At the DFT (PBEsol) level, the (100) surface of RuCrO4 [Cmmm] (12.6 Å film) (remark: doubtful) shows a density of states within about 0.2 eV of the Fermi level of 0.653 states/eV per atom, a spin polarisation near the Fermi level of 23.62 % and a largest spin moment on one atom of 1.620 μB.

At the DFT (r2SCAN) level, the (100) face of dinickel silicide (Ni$_2$Si) [P4/nmm] (11.9-Å-thick slab) shows a density of states within about 0.2 eV of the Fermi level of 0.353 states/eV per atom.

At the DFT (PBEsol) level, the Ti$_4$AuC$_2$As(11$\bar{2}$0) surface [P$\bar{6}$m2] (7.7-Å-thick slab) shows a density of states within about 0.2 eV of the Fermi level of 0.644 states/eV per atom.

At the vdW-DF2 level, the Ba$_8$AuIn$_2$(001) surface [C2/m] (7.6-Å-thick slab) shows a density of states within about 0.2 eV of the Fermi level of 1.061 states/eV per atom.

According to DFT (LDA), the RbMnP(100) surface [P4/nmm] (13.4-Å-thick slab) has a density of states within about 0.2 eV of the Fermi level of 0.761 states/eV per atom, a spin polarisation near the Fermi level of -34.22 % and a largest spin moment on one atom of 2.696 μB.

According to DFT (r2SCAN), the ZrTi$_5$C$_6$(010) surface [C2/m] (4.6-Å-thick slab) has a density of states within about 0.2 eV of the Fermi level of 0.525 states/eV per atom.

At the hybrid DFT (HSE06) level, Sc$_3$CuZn$_3$Si$_2$ [P$\bar{6}$2m] shows a density of states within about 0.2 eV of the Fermi level of 0.200 states/eV per atom.

According to r²SCAN+D3(BJ), the (11-20) surface of TiV2C2 [R-3m] (10.3 Å film) has a density of states within about 0.2 eV of the Fermi level of 0.548 states/eV per atom.

At the DFT (PBEsol) level, the ε-tantalum nitride(10$\bar{1}$0) surface [P$\bar{6}$2m] (16.5-Å-thick slab) shows a density of states within about 0.2 eV of the Fermi level of 0.238 states/eV per atom.

At the r²SCAN+D3(BJ) level, a sheet of TiTe2 [P63mc] (4 layers) shows a density of states within about 0.2 eV of the Fermi level of 0.420 states/eV per atom.

At the DFT (PBEsol) level, a thin film exposing the (110) face of Ti$_4$CuZn (thickness ~10 Å, Ag replacing the outermost Cu atoms) shows a density of states within about 0.2 eV of the Fermi level of 0.981 states/eV per atom, a spin polarisation near the Fermi level of 4.26 % and a largest spin moment on one atom of 0.799 μB.

At the BEEF-vdW level, the (11-20) surface of Pd2Cu7 [P-31m] (4.5 Å film) (remark: doubtful) shows a density of states within about 0.2 eV of the Fermi level of 0.286 states/eV per atom.

At the optB88-vdW level, a thin film exposing the (100) face of AuCu$_2$In$_4$ (approximately 11 Å thick, indexed in the ordered unit cell, with Sn on the outermost In sites) shows a density of states within about 0.2 eV of the Fermi level of 0.420 states/eV per atom.

According to mBEEF, the Y$_3$Co$_2$Zn(110) surface [P4/mmm] (4.7-Å-thick slab) has a density of states within about 0.2 eV of the Fermi level of 0.990 states/eV per atom, a spin polarisation near the Fermi level of -33.26 % and a largest spin moment on one atom of 1.286 μB.

At the vdW-DF3-opt2 level, a thin film exposing the (110) face of MgSc$_3$In$_2$ (thickness ~8 Å, Tl replacing the outermost In atoms) shows a density of states within about 0.2 eV of the Fermi level of 1.377 states/eV per atom.

According to vdW-DF-cx, the BaRhPd$_2$Ga$_4$(11$\bar{2}$0) surface [R$\bar{3}$m] (8.5-Å-thick slab) has a density of states within about 0.2 eV of the Fermi level of 0.447 states/eV per atom.

According to DFT (LDA), the WAg(100) surface [Cmme] (7.9-Å-thick slab) has a density of states within about 0.2 eV of the Fermi level of 0.457 states/eV per atom.

According to PBEsol+D3(BJ), the TeSe(010) surface [P2$_1$2$_1$2$_1$] (16.4-Å-thick slab) (remark: doubtful) has a density of states within about 0.2 eV of the Fermi level of 0.326 states/eV per atom.

According to hybrid DFT (HSE06), B2 SmTl has a density of states within about 0.2 eV of the Fermi level of 2.831 states/eV per atom, a spin polarisation near the Fermi level of 83.37 % and a largest spin moment on one atom of 5.743 μB.

According to HISS, a (100) film of HfRhSi (about 13 Å thick, with Zr for the outermost Hf) has a density of states within about 0.2 eV of the Fermi level of 0.333 states/eV per atom.

At the DFT (r2SCAN) level, a thin film exposing the (110) face of RuPdGa$_2$ (film thickness ~9 Å) shows a density of states within about 0.2 eV of the Fermi level of 0.433 states/eV per atom.

According to HISS+SOC, a (010) film of Ni2GaP (about 8 Å thick (on the ordered crystal's own axes)) has a density of states within about 0.2 eV of the Fermi level of 0.348 states/eV per atom.

At the HSEsol+SOC level, the Ti$_2$MoAl(110) surface [P4/mmm] (6.8-Å-thick slab) shows a density of states within about 0.2 eV of the Fermi level of 0.735 states/eV per atom.

According to DFT (r2SCAN), the MoIr$_3$Al$_2$(110) surface [P4/mmm] (4.1-Å-thick slab) (remark: doubtful) has a density of states within about 0.2 eV of the Fermi level of 0.899 states/eV per atom.

At the DFT (r2SCAN) level, the PtSeTe(010) surface [P2$_1$/m] (3.9-Å-thick slab) shows a density of states within about 0.2 eV of the Fermi level of 0.639 states/eV per atom.

At the DFT (PBEsol) level, the Nb$_2$In$_5$(100) surface [P4/mbm] (15.0-Å-thick slab) shows a density of states within about 0.2 eV of the Fermi level of 0.675 states/eV per atom.

According to DFT (r2SCAN), the Ag$_4$Cu(100) surface [P4/nmm] (11.4-Å-thick slab) has a density of states within about 0.2 eV of the Fermi level of 0.298 states/eV per atom.

At the r²SCAN+rVV10 level, the Hf$_2$WGa$_2$(100) surface [P4/mbm] (13.8-Å-thick slab) shows a density of states within about 0.2 eV of the Fermi level of 0.780 states/eV per atom.

At the mBEEF level, ScZrRuFe [F$\bar{4}$3m] shows a density of states within about 0.2 eV of the Fermi level of 0.430 states/eV per atom and a mean Fermi velocity of 6.327 10⁵ m/s.

According to DFT (r2SCAN), the Ca$_4$ZnAl(110) surface [P4/mmm] (5.2-Å-thick slab) (remark: doubtful) has a density of states within about 0.2 eV of the Fermi level of 0.823 states/eV per atom.

At the DFT (r2SCAN) level, In5As2Sb3 [C2/m] shows a density of states within about 0.2 eV of the Fermi level of 0.508 states/eV per atom.

At the DFT (LDA) level, the Mo$_4$BSi(101) surface [P4/mcc] (3.7-Å-thick slab) shows a density of states within about 0.2 eV of the Fermi level of 0.656 states/eV per atom.